With r2SCAN meta-GGA, we obtain for tetragonal LuOI [#129] an electronic contribution to the dielectric constant from r2SCAN of 4.13. With r2SCAN meta-GGA, we obtain for monoclinic NiCs2Se4 [#12] an electronic contribution to the dielectric constant from r2SCAN of 8.46. Calculations on monoclinic SnLi2S3 [#15] with r2SCAN meta-GGA yield an electronic contribution to the dielectric constant from r2SCAN of 6.06. Calculations on Ca3SbCl3 [Pm-3m] with r2SCAN meta-GGA yield an electronic contribution to the dielectric constant from r2SCAN of 4.16. With r2SCAN meta-GGA, we obtain for tetragonal TaLi5O5 [#82] an electronic contribution to the dielectric constant from r2SCAN of 3.54. Calculations on PbHfO3 [R3c] with r2SCAN meta-GGA yield an electronic contribution to the dielectric constant from r2SCAN of 5.42. Calculations on tetragonal Ba2SiP4 [#122] with r2SCAN meta-GGA yield an electronic contribution to the dielectric constant from r2SCAN of 9.03.